First-principles data

According to r2SCAN with semicore states, the 36 Ga atoms in a-InGaO (In:Ga = 1:1) (no defects, quench #5) (remark: such values missed their lab check; a learned potential made the glass) has a mean size of the quadrupole coupling C_Q of ⁷¹Ga (over all) of 17.6 MHz, a mean size of the quadrupole coupling C_Q of ⁷¹Ga (over the 23 bonded to 4 O) of 19.0 MHz and a mean size of the quadrupole coupling C_Q of ⁷¹Ga (over the 11 bonded to 5 O) of 15.6 MHz.
According to LAK on r2SCAN geometries, the 60 Ga atoms in a-InGaO (In:Ga = 1:5) (no defects, quench #8) (remark: such values missed their lab check; a learned potential made the glass) has a mean size of the quadrupole coupling C_Q of ⁷¹Ga (over all) of 16.6 MHz, a mean size of the quadrupole coupling C_Q of ⁷¹Ga (over the 34 bonded to 4 O) of 18.1 MHz, a mean size of the quadrupole coupling C_Q of ⁷¹Ga (over the 23 bonded to 5 O) of 14.7 MHz and a mean size of the quadrupole coupling C_Q of ⁷¹Ga (over the 3 bonded to 6 O) of 15.1 MHz.
At the LAK on r2SCAN geometries level, the 36 Ga atoms in a-GaZnO (Ga:Zn = 1:1) (no defects, quench #4) (remark: such values missed their lab check; a learned potential made the glass) shows a mean size of the quadrupole coupling C_Q of ⁷¹Ga (over all) of 15.9 MHz, a mean size of the quadrupole coupling C_Q of ⁷¹Ga (over the 28 bonded to 4 O) of 16.2 MHz and a mean size of the quadrupole coupling C_Q of ⁷¹Ga (over the 8 bonded to 5 O) of 14.6 MHz.